Computed values

Hf(MeCp)2(NH3) adsorbed on Hf/N-terminated HfN(100) / rev-vdW-DF2 (remark: some starts fell apart, so it may be short-lived) / length of the Hf–N bond in the adsorbed state: 2.44 angstrom